DFT results

DFT-PBEsol predicts that ordered CsK₀.₅Rb₀.₅PtC₂ [Cm] (-1% biaxial strain in the (010) plane) has an energy relative to the unstrained cell of 2.948 meV/atom and a mean in-plane stress, positive in tension of -1.813 GPa. DFT-HSE06 gives GaCo₂Y₃ [P4/mmm] (-2.25% biaxial strain in the (001) plane, other dimensions held) (remark: doubtful) an energy relative to the unstrained cell of 11.07 meV/atom. SevenNet-0 (machine-learned potential) gives luzonite-type In₀.₂₅Ga₀.₇₅N (-1% uniaxial strain along [110]) an energy relative to the unstrained cell of 0.804 meV/atom and a uniaxial stress, positive in tension of -2.042 GPa. DFT-r2SCAN gives CaIrO3-type magnesium metagermanate (+1% biaxial strain in the (100) plane) an energy relative to the unstrained cell of 2.617 meV/atom and a mean in-plane stress, positive in tension of 4.507 GPa. vdW-DF-cx gives CdTlFBr₂ [P2₁/m] (+1% biaxial strain in the (001) plane) an energy relative to the unstrained cell of 0.533 meV/atom and a mean in-plane stress, positive in tension of 0.327 GPa. DFT-PBEsol predicts that ordered In₀.₂₅Ga₀.₇₅P₀.₅As₀.₅ [R3m] (+3.38% shear strain between [0001] and [1-100]) has an energy relative to the unstrained cell of 2.945 meV/atom and a shear stress of 1.243 GPa. r2SCAN+SOC predicts that HgMoO4 [C2/c] (+1.2% biaxial strain in the (100) plane) has an energy relative to the unstrained cell of 1.023 meV/atom and a mean in-plane stress, positive in tension of 0.968 GPa. r2SCAN+D3(BJ) gives hafnium diselenide [R3̄m] (+1.5% biaxial strain in the (0001) plane) an energy relative to the unstrained cell of 4.940 meV/atom and a mean in-plane stress, positive in tension of 2.064 GPa. HISS predicts that ordered Ta₀.₅Nb₀.₅Bi [Pmm2] (+2% biaxial strain in the (010) plane, other dimensions held) has an energy relative to the unstrained cell of 13.70 meV/atom and a mean in-plane stress, positive in tension of 4.968 GPa. PET-OMAD-S+D3(BJ) (machine-learned potential) gives ordered Hg₀.₅Cd₀.₅Se₀.₇₅Te₀.₂₅ [Pm] (-1.5% biaxial strain in the (100) plane) an energy relative to the unstrained cell of 3.239 meV/atom and a mean in-plane stress, positive in tension of -1.215 GPa. TM predicts that BeCN₂ [I4̄m2] (+1.5% biaxial strain in the (001) plane) has an energy relative to the unstrained cell of 2.934 meV/atom and a mean in-plane stress, positive in tension of 2.895 GPa. DFT-r2SCAN gives AgYCaSrSe₄ [P2/m] (+1.6% biaxial strain in the (001) plane) an energy relative to the unstrained cell of 3.848 meV/atom and a mean in-plane stress, positive in tension of 1.439 GPa.